DFT results

## rhombohedral PtSr2Zn (space group R3m)
GGA-PBEsol results
V/N: 31.9 Å^3/atom

## NbPdAl (space group I4mm)
SevenNet-l3i5 (machine-learned potential) results
lowest optical phonon frequency at Γ (imaginary shown as negative): 113.4 cm^-1

## rhombohedral ordered In0.75Al0.25P0.25As0.75 (space group R3m), +3% uniaxial strain parallel to [1-100]
r²SCAN results
elastic strain energy: 6.503 meV per atom
uniaxial tensile stress (negative in compression): 2.656 GPa

## rhombohedral Al7P5Sb2 (space group R3m)
HSE results
me*: 0.33 m0